| Compound | Case | Method | Remark | Result |
|---|---|---|---|---|
| amorphous In-Ga-Zn oxide (In:Ga:Zn = 3:1:2) | In atom (neighbours O at 2.05, 2.15, 2.16 and 2.30 Å; H at 1.85 Å; nearest metal In at 3.22 Å; 1.85 Å from the defect) at an O vacancy holding two H (charge 0; as two H on metals; the missing O was bonded to 2 In, 1 Ga and 1 Zn; nearest metals In at 2.1 Å, In at 2.1 Å, Ga at 2.3 Å, Zn at 2.8 Å and Ga at 3.3 Å) | HSE06 on r²SCAN geometries | such values missed their lab check, which had only other elements; a learned potential made the glass; includes a lasting rearrangement of the glass | C_Q (e²qQ/h) of ¹¹⁵In 177 MHz; asymmetry parameter of the nuclear quadrupole interaction 0.35 |
| reaction in which peracetic acid oxidizes the Si–Ge bond of the SiGe model cluster SiH2F–GeH3 in water | multistep oxidation in 1 M etchant with 3 extra explicit solvent waters | LC-ωPBE-D3(BJ)/SMD//B3LYP-D4 | this method missed its lab check; the change with temperature is unreliable; ωB97M-V's barriers for Ge and SiGe are far above those from measured etch rates | lg(k/s⁻¹) per bond from Eyring theory at 80 °C and c(etchant) = 1 mol/L -2.0 |
| Si-N cleavage reaction in the SiN_x wet etch by aqueous H2SO4 (model cluster Si(NHSiH3)3-NH2) | extra explicit H2O: 3, etchant: 1 mol/L, preassociated, mechanism: associative | ωB97M-V/SMD//B3LYP-D4 | this method missed its lab check | ΔE_el(separated reactants → product complex) -155.4 kJ mol⁻¹ |
| amorphous phase of In-Ga-Zn-O with 1:3:6 cation stoichiometry | In atom (bonded to 5 O; 2.89 Å from the defect) at interstitial H (charge +1; as a hydroxyl; nearest metals Ga at 2.4 Å, Zn at 2.4 Å, Ga at 2.6 Å, In at 2.9 Å and Ga at 3.1 Å) | LAK on r²SCAN geometries | such values missed their lab check, which had only other elements; a learned potential made the glass | C_Q (e²qQ/h) of ¹¹⁵In 170 MHz |
| reaction Si(NH2)(g) + e⁻ → Si⁻(g) + NH2(g) | - | ωB97M-V//ωB97X-D3(BJ) | not checked against measurements | thermochemical threshold at 0 K 3.15 eV |
| beta-silicon nitride | point defect As_N, charge -1, spin 1/2, on the N site with 3 Si at a mean 1.74 Å, about C1 symmetry, nucleus: N with 3 Si at 1.70 to 1.77 Å, 1.77 Å from the atom with the most spin | HSE | this charge is never the stable one | integrated p spin density inside the atomic PAW sphere 0.020 electrons |
| gaseous Zn(MeCp)2 | name: bis(methylcyclopentadienyl)zinc | binary-encounter-Bethe (BEB) theory on Hartree-Fock orbitals with an ωB97M-V threshold | not checked against measurements | total cross section for ionization by electron impact at 50 eV 28.0 Å²; total cross section for ionization by electron impact at 70 eV 29.6 Å²; total cross section for ionization by electron impact at 100 eV 28.9 Å²; total cross section for ionization by electron impact at 200 eV 23.2 Å²; total cross section for ionization by electron impact at 500 eV 13.9 Å²; total cross section for ionization by electron impact at 1000 eV 8.52 Å² |
| SiO2 layer on Si(110) | Si dangling bond (backed by three Si, a centre of the Pb family) near the interface, 0.9 Å into the Si from interface 1, total charge 0, reaction: Si• + NH3 → Si-NH2 + H | HISS | one path at one site in one model; the released atom ends up bonded, not free; an end point may not be fully relaxed; the path dips below its start; not checked against measurements | initial-state energy, E_IS, with the lone neutral dangling bond and NH3 in the gas phase as the energy zero 0.37 eV |